formula & space group & system & functional & remark & result \\
\hline
cubic cadmium(II) fluoride & - & biaxially strained by +1.6% in the (001) plane & DFT (PBEsol) & doubtful & harmonic mean of the directional hole effective masses 2.689 m0 \\
GeSiC2 & P-4m2, tetragonal & +1% uniaxial deformation along [001] & GFN1-xTB (tight binding) & - & harmonic mean of the directional hole effective masses 0.652 m0; strain energy per atom 0.839 meV per atom; tension-positive uniaxial stress 2.277 GPa \\